PBEsol on r²SCAN geometries gives Mn migration by the vacancy mechanism in Ta2N [P-31m] (on Ta's site, paired with a vacancy of Ta) a magnetic moment of Mn in the lowest-energy state of 2.44 Bohr magnetons.
r²SCAN+rVV10 predicts that free-standing α-Al2O3 in the corundum structure (R-3c, (01-12) slab, thickness = 14 cation layers) (Miller indices referred to a 4.8 × 4.8 × 13.0 Å cell, clean surface) (remark: not checked against measurements) has an average bond length in cation layer 7 from the surface (averaged over both surfaces) of 1.898 Å.
r²SCAN-D4//ωB97X-D3(BJ) predicts that the gas-phase dissociative electron attachment e⁻ + InH2(NHMe) → InH2 + NHMe⁻ (remark: not checked against measurements) has an E_th (thermochemical, 0 K) of 2.47 eV.
r²SCAN+rVV10 gives the reaction [C6H15O3Si]* + HfCp(NMe2)3 → NMe2* + [C6H15O3Si]Hf(C5H5)(NMe2)2* (HfCp(NMe2)3 = (cyclopentadienyl)tris(dimethylamido)hafnium) at a full inhibitor layer of trimethoxy(propyl)silane (bound by Si(nPr)(OMe)3 → SiC6H15O3* + ½ H2; 1.9 per nm²) on clean Ru(0001) (surface cell area 1.57 nm²) (remark: not checked against measurements; an unconfirmed saddle) a TS energy relative to separated reactants of 1.69 eV and an energy barrier with respect to the adsorbed state of 2.48 eV.
RPBE on rescaled rev-vdW-DF2 geometries predicts that S in place of one Ti atom 1.3 Å below the Al-terminated Al3Ti(110) surface (S relaxes off the site) (remark: the same calculation in rev-vdW-DF2 missed its lab check on pure metals; metastable, as the impurity lies lower away from the site) has an energy to replace one titanium atom with sulfur, using gaseous H2S minus H2 as the source and solid titanium as the sink of 1.45 eV and an energy change on moving the impurity to this site from an equivalent site 4.0 Å below the surface of -0.46 eV.
RPBE//rev-vdW-DF2 gives OH on Ir(111) with 13.6 preadsorbed F atoms per nm² (supercell area of 1.03 nm²) (remark: the same calculation in rev-vdW-DF2 missed its lab check on clean surfaces) a reaction energy of formation from gaseous H2O and gaseous H2 of 0.48 eV and a shift in adsorption energy vs. the clean surface (positive if weaker) of -0.19 eV.
PBE0-D3(BJ)/SMD//B3LYP-D4 with no outer waters gives the aqueous conversion of [Zn(C4H4O6)(OH)(H2O)3]⁻ (distorted trigonal bipyramidal, singlet, ligand bound by 1 carboxyl O, protonated at alcohol O ×2) to [Zn(C4H4O6)(OH)(H2O)2]⁻ (trigonal bipyramidal, singlet, ligand bound by 1 alcohol OH and 1 carboxyl O, protonated at alcohol O and coordinated alcohol O) (balanced by liquid water; ligand, in any protonation state: L-tartrate) (remark: not checked against measurements) a standard Gibbs free energy change at 25 °C of -9.2 kJ mol⁻¹.
ωB97M-V//r²SCAN+rVV10 gives the reaction Mo(PhEt)(PhEt·H)* + H2 → Mo(PhEt·H)(H2)* + PhEt (with the co-reactant's H-H bond parted) on amorphous SiO2 with 4.1 OH per nm², carrying the product of O-H* + Mo(PhEt)2 → O-Mo(PhEt)(PhEt·H)* (surface cell area 1.45 nm²) (remark: not checked against measurements; a lower path may exist; one patch of a glass that a learned potential made; the precursor's own reaction is doubtful; the slab has a lower form) an energy barrier with respect to the adsorbed state of 1.15 eV and a TS energy relative to separated reactants of 1.06 eV.
HISS gives interstitial Ta in monoclinic HfO2 [P21/c] (net spin 1 μB at charge -2 and 0 μB at charge -3) (remark: one charge is never the lowest (negative U); the host also self-traps holes; such values missed their lab check) a vertical emission energy for radiative capture of a hole by the defect in charge state -3 of 5.56 eV.
PBEsol ΔSCF on r²SCAN geometries gives Te on Si's site in diamond cubic Si [Fd-3m] (charge +2, atom: Si with 3 Si at 2.35 Å and 1 Te at 2.62 Å, 2.6 Å from the defect) (remark: such values missed their lab check; one k-point can split like atoms by about 0.3 eV; the frozen core may make Si's shifts 10 to 20% too large; less sure, as charge may have moved towards the hole) a change in silicon 2p binding energy from its perfect-crystal value of 1.18 eV.
rev-vdW-DF2 predicts that an antiparallel bilayer of Bi2Se3 on InSe in AbbA BaCbA stacking (sites lettered from the bottom, anions in capitals, strained to a common lattice) (remark: not checked against measurements; sensitive to the choice of valence shells) has a spacing of the atomic planes bounding the van der Waals gap of 2.981 Å.
DFT-r2SCAN predicts that an O atom (bonded to 3 In and 1 Zn; 3.98 Å from the defect) at an O vacancy holding two H (charge +2; as one H on metal and a hydroxyl; the missing O was bonded to 3 In and 1 Zn; nearest metals Zn at 1.9 Å, In at 2.2 Å, In at 2.2 Å, In at 2.7 Å and Zn at 3.3 Å) in amorphous In-Zn-O with In:Zn = 1:1 (remark: such values missed their lab check; a learned potential made the glass; the structure isn't a minimum in HSE06) has a ¹⁷O NMR quadrupolar coupling parameter C_Q of -2.34 MHz and an EFG asymmetry parameter η of 0.45.
RPBE ΔSCF on r²SCAN+rVV10 geometries gives a C atom (in CH3Al; bonded to 3 H and Al) of reacted AlHMe2 (split into CH3Al (on Mo), H (on Mo) and CH3 (on Mo)) on clean Mo(110) (surface concentration Γ = 0.89 nm⁻²) (remark: not checked against measurements; other products may be lower; a charge-transfer final state, so the main line may lie higher) a core-level C 1s binding-energy shift (relative to C bonded to 3 H and Al in gaseous AlHMe2, after adding the adsorbate-free surface's work function) of -1.80 eV.
scalar-relativistic Hartree-Fock predicts that an isolated pair of neutral Be and Ar atoms (lowest electronic state found, relative to the separate atoms) (remark: not checked against measurements) has a pair interaction energy at an interatomic distance of 0.7 Å of 100.0 eV, a pair interaction energy at an interatomic distance of 0.8 Å of 68.49 eV, a pair interaction energy at an interatomic distance of 0.9 Å of 46.11 eV, a pair interaction energy at an interatomic distance of 1 Å of 30.64 eV, a pair interaction energy at an interatomic distance of 1.1 Å of 20.35 eV and a pair interaction energy at an interatomic distance of 1.2 Å of 13.65 eV.
HSE06 (partly with r²SCAN force constants) + T-matrix and Boltzmann transport gives a substitutional Fe impurity at the C site in β-SiC (1×10²⁰ cm⁻³ neutral defects, iron relaxed off-site into a vacancy–interstitial-like configuration) (remark: the same calculation in r2SCAN missed its lab check; from a small supercell, whose images affect the defect strongly) a mean defect scattering rate of 2 THz phonons of 0.85 ns⁻¹, a mean defect scattering rate of 3 THz phonons of 13 ns⁻¹, a mean defect scattering rate of 4 THz phonons of 230 ns⁻¹, a mean defect scattering rate of 6 THz phonons of 180 ns⁻¹, a mean defect scattering rate of 8 THz phonons of 160 ns⁻¹ and a mean defect scattering rate of 12 THz phonons of 140 ns⁻¹.
DFT-r2SCAN predicts that P on Si's site next to interstitial H in beta-Si3N4 [P63/m] (net spin 1 μB at charge -1 and 0 μB at charge -2) (remark: it has rearranged away from the named sites; one charge is never the lowest (negative U); from an extrapolated curve; such barriers missed their lab check, and real ones can be far lower) has a classical hole capture barrier at charge -2 from the configuration coordinate diagram of 1.85 eV.
optB88-vdW//rev-vdW-DF2 predicts that the reaction Ti(C6H6)* → Ti* + C6H6* on Si-terminated TiSi(210) (axes b < c < a) (remark: this method puts whole depositions too far uphill) has a ΔE_rxn (species adsorbed separately) of 1.61 eV.
transition-state theory on optB88-vdW//r²SCAN+rVV10 gives the reaction SiMe2(NMe2)2 → SiMe2(NMe2)* + NMe2* (SiMe2(NMe2)2 = bis(dimethylamino)dimethylsilane) on a-MoO3 surface (4.1 OH nm⁻²) representing the native oxide of molybdenum (supercell area 1.46 nm², p_gas = 10 Pa) (remark: r2SCAN+rVV10 missed its lab check on sticking probabilities; a structure isn't fully relaxed; an electron probably moves on adsorption; one patch of a glass that a learned potential made; the adsorbed molecule is an ion; with estimated vibrations) a common logarithm of the forward reaction rate coefficient (per second, from the adsorbed state) at 250 °C of 0.1.
r²SCAN-D4/SMD//B3LYP-D4 gives NH3-assisted water attack on Si(SiH3)3–Br (molecular model of halogen-etched silicon) with Si–Br bond rupture in aqueous solution (reactants plus 3 explicit H2O, etchant conc. 1 M, direct non-adduct route) (remark: this method missed its lab check) a Gibbs free energy of association of the separated reactants into the reactant complex at 25 °C of 31.0 kJ mol⁻¹ and a ΔG of the product complex vs. separated reactants (25 °C) of -51.3 kJ mol⁻¹.
ωB97X-D3(BJ) predicts that the product complex of the gas-phase ligand exchange Co(CH2CHCH2)(CO)3 + AlH3 → CoH(CO)3 + AlH2(CH2CHCH2) (singlet) has a molar entropy at 298 K and 1 bar referenced to the isolated reactants of -127.4 J/(mol K), a bond length d_Co–Al of the additional bond between the two reacting species of 2.39 Å, a Mayer bond order of the extra cobalt–aluminum bond connecting the two reactant fragments of 0.51, a bond length d_Co–H of the additional bond between the two reacting species of 1.60 Å, a Mayer bond order of the extra cobalt–hydrogen bond connecting the two reactant fragments of 0.42 and a net charge of the first reactant fragment from Hirshfeld population analysis of -0.12 e.
r²SCAN+rVV10//rev-vdW-DF2 gives RhO(cod) adsorbed on Rh(211) (cod: 1,5-cyclooctadiene) (remark: the same calculation in rev-vdW-DF2 missed its lab check; the slab's lower magnetic state isn't used) a formation energy w.r.t. Rh(s) + CH4(g) + H2O(g) + H2(g) of 6.78 eV.
DFT-r2SCAN predicts that a Zn atom (bonded to 4 O; 3.24 Å from the defect) at an O vacancy (charge 0; the missing O was bonded to 1 Ga and 2 Zn; nearest metals Ga at 1.6 Å, Zn at 1.7 Å, Zn at 1.7 Å, Zn at 3.0 Å and Zn at 3.2 Å) in amorphous In-Ga-Zn oxide (In:Ga:Zn = 5:1:3) (remark: not checked against measurements; a learned potential made the glass; with the core hole its sign may differ) has a Zn 1s binding energy shift in the initial-state approximation, relative to the Zn mean in the pristine film of 0.38 eV and an initial-state contribution to the Zn 1s binding energy shift, referenced to the same atom with no defect present of -0.03 eV.
PBE0-D3(BJ) gives gaseous YCl2(OEt) a distance from the central Y to the ligand Cl atom of 2.466 Å, a distance from the central Y to the ligand O atom of 1.968 Å, a q(Y) of the central atom, IAO of 1.35 e and a Q_Bader of the central Y of 2.19 e.
DFT-r2SCAN gives Cu on Ga's site with added H near the interface of amorphous Al2O3 on amorphous InGaZnO4 (1.9 Å into the amorphous InGaZnO4 from interface 1) (remark: one site in one model; includes a wider rearrangement of the stack; its depth differs with its charge; not checked against measurements) a binding energy of H relative to interstitial H at 4.7 Å into the amorphous InGaZnO4, positive for bound, E_F at the a-InGaZnO4 VBM of -0.90 eV.